DFT results

Calculations on a free-standing (010) film of 2 cation layers cut from polar orthorhombic (Pca21) HfO2 (polar axis c, with 2 × (O replaced by 2 F) on each face per 26 Å² cell) with one-shot HSE06 on r2SCAN+rVV10 orbitals and geometries (remark: not checked against measurements; the film left that phase as it relaxed, and what it became depends on the search; the k-mesh can miss a band edge) yield an average ionization potential of the two surfaces of 8.58 eV, an electron affinity E_vac − E_C (avg. of both sides) of 2.02 eV and a calculated band-gap energy (counting any surface states) of 6.57 eV.

Calculations on an antipolar Pbca ZrO2 (100) slab in vacuum (6 cation layers) (indexing cell 10.1 Å × 5.3 Å × 5.1 Å, H2O uptake of 2 per 27 Å² per side) with r2SCAN+rVV10 (remark: not checked against measurements; sensitive to the arrangement of H; the k-mesh can miss a band edge) yield an average ionization potential of the two surfaces of 7.29 eV, an electron affinity E_vac − E_C (avg. of both sides) of 2.85 eV and a calculated band-gap energy (counting any surface states) of 4.43 eV.